Formula, Case, Theory, Remark, Result
amorphous InGaZnO4, "In atom (bonded to 5 O; 3.59 Å from the defect) at an O vacancy (charge +2; the missing O was bonded to 2 In, 1 Ga and 1 Zn; nearest metals In at 2.3 Å, In at 2.3 Å, Zn at 2.5 Å, Ga at 2.9 Å and Ga at 3.2 Å)", r2SCAN, "not checked against measurements; a learned potential made the glass; without the cell's charged background, about 0.2 eV higher per unit of positive charge; with the core hole its sign may differ", "ΔEB(In 1s, initial state) with respect to the pristine-film In average 0.17 eV; initial-state In 1s core-level binding energy shift relative to the same atom in the defect-free structure 0.07 eV"
amorphous In-Ga oxide (In:Ga = 3:1), "In atom (bonded to 5 O; to 6 O without the defect; 3.44 Å from the defect) at interstitial H (charge -1; as H on metal; nearest metals In at 1.9 Å, In at 2.0 Å, Ga at 3.0 Å, In at 3.1 Å and In at 3.4 Å)", r2SCAN, "not checked against measurements; a learned potential made the glass; usually not the lowest form at this charge; includes a lasting rearrangement of the glass; without the cell's charged background, about 0.2 eV higher per unit of positive charge; with the core hole its sign may differ", "ΔEB(In 1s, initial state) with respect to the pristine-film In average 0.24 eV; initial-state In 1s core-level binding energy shift relative to the same atom in the defect-free structure 0.18 eV"
amorphous In-Ga-Zn oxide (In:Ga:Zn = 3:1:1), "In atom (bonded to 6 O; 3.09 Å from the defect) at an O vacancy holding two H (charge +2; as one H on metal and a hydroxyl; the missing O was bonded to 3 In; nearest metals In at 1.8 Å, In at 2.5 Å, In at 2.7 Å, Zn at 3.3 Å and In at 3.5 Å)", r2SCAN, "not checked against measurements; a learned potential made the glass; without the cell's charged background, about 0.2 eV higher per unit of positive charge; with the core hole its sign may differ", "ΔEB(In 1s, initial state) with respect to the pristine-film In average 0.12 eV; initial-state In 1s core-level binding energy shift relative to the same atom in the defect-free structure 0.20 eV"
amorphous In-Ga-Zn oxide (In:Ga:Zn = 2:2:1), "In atom (bonded to 5 O; 3.11 Å from the defect) at interstitial H (charge +1; as a hydroxyl; nearest metals Ga at 2.3 Å, Zn at 2.5 Å, Zn at 2.9 Å, In at 3.0 Å and In at 3.1 Å)", r2SCAN, "not checked against measurements; a learned potential made the glass; without the cell's charged background, about 0.2 eV higher per unit of positive charge; with the core hole its sign may differ", "ΔEB(In 1s, initial state) with respect to the pristine-film In average -0.13 eV; initial-state In 1s core-level binding energy shift relative to the same atom in the defect-free structure 0.26 eV"
a-In–Ga–Zn–O with cation ratio In:Ga:Zn = 10:1:1, "In atom (bonded to 6 O; 3.61 Å from the defect) at interstitial H (charge -1; as H on metal; nearest metals In at 1.9 Å, In at 2.2 Å, In at 2.6 Å, In at 3.2 Å and In at 3.3 Å)", r2SCAN, "not checked against measurements; a learned potential made the glass; usually not the lowest form at this charge; without the cell's charged background, about 0.2 eV higher per unit of positive charge; with the core hole its sign may differ", "ΔEB(In 1s, initial state) with respect to the pristine-film In average 0.04 eV; initial-state In 1s core-level binding energy shift relative to the same atom in the defect-free structure 0.01 eV"
a-In–Ga–Zn–O with cation ratio In:Ga:Zn = 2:3:1, "In atom (bonded to 6 O; 3.11 Å from the defect) at an O vacancy holding two H (charge +2; as one H on metal and a hydroxyl; the missing O was bonded to 2 In, 1 Ga and 1 Zn; nearest metals Ga at 1.8 Å, In at 2.2 Å, Zn at 2.5 Å, In at 2.5 Å and In at 3.6 Å)", r2SCAN, "not checked against measurements; a learned potential made the glass; without the cell's charged background, about 0.2 eV higher per unit of positive charge; with the core hole its sign may differ", "ΔEB(In 1s, initial state) with respect to the pristine-film In average 0.05 eV; initial-state In 1s core-level binding energy shift relative to the same atom in the defect-free structure 0.44 eV"
a-In–Ga–Zn–O with cation ratio In:Ga:Zn = 5:1:3, "In atom (with a share of the trapped electrons; neighbours O at 2.15, 2.26, 2.29, 2.38 and 2.65 Å; nearest metal In at 3.04 Å; 4.92 Å from the defect) at an O vacancy holding one H (charge -1; as H on metal; the missing O was bonded to 3 In and 1 Zn; nearest metals In at 1.7 Å, Zn at 2.1 Å, In at 2.5 Å, In at 2.6 Å and In at 3.4 Å)", r2SCAN, "not checked against measurements; a learned potential made the glass; it may ionize in a larger cell; metals trap two of the electrons, and in HSE06 such forms are almost never as stable as charge +1; without the cell's charged background, about 0.2 eV higher per unit of positive charge; with the core hole its sign may differ", "ΔEB(In 1s, initial state) with respect to the pristine-film In average 0.50 eV; initial-state In 1s core-level binding energy shift relative to the same atom in the defect-free structure 0.24 eV"
amorphous In-Ga-Zn oxide (In:Ga:Zn = 4:1:1), "In atom (neighbours O at 2.13, 2.15, 2.17 and 2.24 Å; H at 1.77 Å; nearest metal In at 3.08 Å; 1.77 Å from the defect) at interstitial H (charge -1; as H on metal; nearest metals In at 1.8 Å, In at 2.5 Å, In at 2.9 Å, Zn at 3.3 Å and Zn at 3.5 Å)", r2SCAN, "not checked against measurements; a learned potential made the glass; usually not the lowest form at this charge; includes a lasting rearrangement of the glass; without the cell's charged background, about 0.2 eV higher per unit of positive charge; with the core hole its sign may differ", "ΔEB(In 1s, initial state) with respect to the pristine-film In average -0.02 eV; initial-state In 1s core-level binding energy shift relative to the same atom in the defect-free structure -0.17 eV"
amorphous In-Ga-Zn oxide (In:Ga:Zn = 3:2:1), "In atom (bonded to 6 O; 3.07 Å from the defect) at interstitial H (charge +1; as a hydroxyl; nearest metals Ga at 2.4 Å, In at 2.6 Å, In at 2.9 Å, In at 2.9 Å and In at 3.1 Å)", r2SCAN, "not checked against measurements; a learned potential made the glass; includes a lasting rearrangement of the glass; without the cell's charged background, about 0.2 eV higher per unit of positive charge; with the core hole its sign may differ", "ΔEB(In 1s, initial state) with respect to the pristine-film In average 0.02 eV; initial-state In 1s core-level binding energy shift relative to the same atom in the defect-free structure 0.13 eV"
amorphous InZnO_x (In/Zn = 1/1), "In atom (bonded to 6 O; 3.93 Å from the defect) at interstitial H (charge +1; as a hydroxyl; nearest metals Zn at 2.4 Å, Zn at 2.6 Å, In at 2.6 Å, In at 2.8 Å and In at 3.0 Å)", r2SCAN, "not checked against measurements; a learned potential made the glass; without the cell's charged background, about 0.2 eV higher per unit of positive charge; with the core hole its sign may differ", "ΔEB(In 1s, initial state) with respect to the pristine-film In average 0.12 eV; initial-state In 1s core-level binding energy shift relative to the same atom in the defect-free structure 0.39 eV"
amorphous InZnO_x (In/Zn = 2/1), "In atom (bonded to 5 O; 3.55 Å from the defect) at an O vacancy holding one H (charge +1; as H on metal; the missing O was bonded to 3 In; nearest metals In at 1.8 Å, In at 2.1 Å, In at 3.5 Å, In at 3.6 Å and In at 3.6 Å)", r2SCAN, "not checked against measurements; a learned potential made the glass; includes a lasting rearrangement of the glass; without the cell's charged background, about 0.2 eV higher per unit of positive charge; with the core hole its sign may differ", "ΔEB(In 1s, initial state) with respect to the pristine-film In average 0.32 eV; initial-state In 1s core-level binding energy shift relative to the same atom in the defect-free structure 0.02 eV"
a-In–Ga–Zn–O with cation ratio In:Ga:Zn = 5:1:6, "In atom (neighbours O at 2.08, 2.12, 2.13, 2.15, 2.26 and 2.46 Å; nearest metal Zn at 3.02 Å), melt-quench model no. 4, without defects", r2SCAN, not checked against measurements; a learned potential made the glass, "ΔEB(In 1s, initial state) with respect to the pristine-film In average -0.31 eV"
amorphous In-Ga oxide (In:Ga = 2:1), "In atom (with a share of the trapped electrons; neighbours O at 2.05, 2.09, 2.15 and 2.23 Å; nearest metal In at 2.91 Å; 2.16 Å from the defect) at an O vacancy holding one H (charge -1; as H on metal; the missing O was bonded to 3 In and 1 Ga; nearest metals In at 1.7 Å, Ga at 2.2 Å, In at 2.2 Å, Ga at 2.5 Å and Ga at 3.5 Å)", r2SCAN, "not checked against measurements; a learned potential made the glass; metals trap two of the electrons, and in HSE06 such forms are almost never as stable as charge +1; without the cell's charged background, about 0.2 eV higher per unit of positive charge; with the core hole its sign may differ", "ΔEB(In 1s, initial state) with respect to the pristine-film In average 0.06 eV; initial-state In 1s core-level binding energy shift relative to the same atom in the defect-free structure 0.73 eV"
a-In–Ga–Zn–O with cation ratio In:Ga:Zn = 2:1:2, "In atom (with a share of the trapped electrons; neighbours O at 2.15, 2.19, 2.32, 2.44 and 2.61 Å; nearest metal In at 2.83 Å; 2.63 Å from the defect) at interstitial H (charge -1; as a hydroxyl; nearest metals Ga at 2.3 Å, In at 2.4 Å, In at 2.6 Å, Zn at 2.7 Å and In at 2.9 Å)", r2SCAN, "not checked against measurements; a learned potential made the glass; metals trap two of the electrons, and in HSE06 such forms are almost never as stable as charge +1; without the cell's charged background, about 0.2 eV higher per unit of positive charge; with the core hole its sign may differ", "ΔEB(In 1s, initial state) with respect to the pristine-film In average 0.39 eV; initial-state In 1s core-level binding energy shift relative to the same atom in the defect-free structure -0.10 eV"
a-In–Ga–Zn–O with cation ratio In:Ga:Zn = 2:1:1, "In atom (bonded to 6 O; 3.95 Å from the defect) at an O vacancy (charge 0; the missing O was bonded to 2 Ga and 1 Zn; nearest metals Zn at 1.5 Å, Ga at 1.6 Å, Ga at 2.3 Å, Ga at 2.5 Å and Ga at 3.4 Å)", r2SCAN, not checked against measurements; a learned potential made the glass; with the core hole its sign may differ, "ΔEB(In 1s, initial state) with respect to the pristine-film In average 0.13 eV; initial-state In 1s core-level binding energy shift relative to the same atom in the defect-free structure -0.04 eV"
a-In–Ga–Zn–O with cation ratio In:Ga:Zn = 3:1:2, "In atom (bonded to 6 O; 3.74 Å from the defect) at an O vacancy (charge 0; the missing O was bonded to 1 In, 2 Ga and 1 Zn; nearest metals In at 1.7 Å, Ga at 2.0 Å, Zn at 2.1 Å, Ga at 2.2 Å and In at 3.7 Å)", r2SCAN, not checked against measurements; a learned potential made the glass; it may ionize in a larger cell; with the core hole its sign may differ, "ΔEB(In 1s, initial state) with respect to the pristine-film In average -0.28 eV; initial-state In 1s core-level binding energy shift relative to the same atom in the defect-free structure -0.03 eV"
a-In2O3, "In atom (bonded to 7 O; 3.97 Å from the defect) at an O vacancy holding one H (charge +1; as H on metal; the missing O was bonded to 3 In; nearest metals In at 1.6 Å, In at 2.2 Å, In at 2.4 Å, In at 3.1 Å and In at 3.8 Å)", r2SCAN, "not checked against measurements; a learned potential made the glass; includes a lasting rearrangement of the glass; without the cell's charged background, about 0.2 eV higher per unit of positive charge; with the core hole its sign may differ", "ΔEB(In 1s, initial state) with respect to the pristine-film In average 0.26 eV; initial-state In 1s core-level binding energy shift relative to the same atom in the defect-free structure 0.07 eV"
amorphous InGaO_x (In/Ga = 1/1), "In atom (bonded to 7 O; to 6 O without the defect; 3.18 Å from the defect) at interstitial H (charge +1; as a hydroxyl; nearest metals In at 2.7 Å, In at 2.7 Å, In at 2.9 Å, Ga at 2.9 Å and In at 3.0 Å)", r2SCAN, "not checked against measurements; a learned potential made the glass; without the cell's charged background, about 0.2 eV higher per unit of positive charge; with the core hole its sign may differ", "ΔEB(In 1s, initial state) with respect to the pristine-film In average 0.28 eV; initial-state In 1s core-level binding energy shift relative to the same atom in the defect-free structure 0.14 eV"
a-In–Ga–Zn–O with cation ratio In:Ga:Zn = 4:2:3, "In atom (bonded to 5 O; 3.93 Å from the defect) at an O vacancy holding one H (charge -1; as H on metal; the missing O was bonded to 1 In, 1 Ga and 1 Zn; nearest metals Ga at 1.4 Å, In at 1.8 Å, Zn at 2.2 Å, In at 3.2 Å and Zn at 3.3 Å)", r2SCAN, "not checked against measurements; a learned potential made the glass; it may ionize in a larger cell; metals trap two of the electrons, and in HSE06 such forms are almost never as stable as charge +1; without the cell's charged background, about 0.2 eV higher per unit of positive charge; with the core hole its sign may differ", "ΔEB(In 1s, initial state) with respect to the pristine-film In average 0.21 eV; initial-state In 1s core-level binding energy shift relative to the same atom in the defect-free structure 0.01 eV"
amorphous In-Ga-Zn oxide (In:Ga:Zn = 1:3:6), "In atom (bonded to 6 O; to 5 O without the defect; 2.68 Å from the defect) at interstitial H (charge -1; as a hydroxyl; nearest metals Zn at 2.5 Å, Zn at 2.6 Å, In at 2.7 Å, Ga at 3.0 Å and Zn at 3.0 Å)", r2SCAN, "not checked against measurements; a learned potential made the glass; it may ionize in a larger cell; metals trap two of the electrons, and in HSE06 such forms are almost never as stable as charge +1; includes a lasting rearrangement of the glass; without the cell's charged background, about 0.2 eV higher per unit of positive charge; with the core hole its sign may differ", "ΔEB(In 1s, initial state) with respect to the pristine-film In average 0.41 eV; initial-state In 1s core-level binding energy shift relative to the same atom in the defect-free structure 0.21 eV"
a-In–Ga–Zn–O with cation ratio In:Ga:Zn = 1:3:2, "In atom (bonded to 5 O; 3.77 Å from the defect) at an O vacancy holding one H (charge -1; as H on metal; the missing O was bonded to 3 Ga; nearest metals Ga at 1.4 Å, In at 2.1 Å, Zn at 2.4 Å, Ga at 3.3 Å and Ga at 3.4 Å)", r2SCAN, "not checked against measurements; a learned potential made the glass; metals trap two of the electrons, and in HSE06 such forms are almost never as stable as charge +1; without the cell's charged background, about 0.2 eV higher per unit of positive charge; with the core hole its sign may differ", "ΔEB(In 1s, initial state) with respect to the pristine-film In average 0.15 eV; initial-state In 1s core-level binding energy shift relative to the same atom in the defect-free structure -0.14 eV"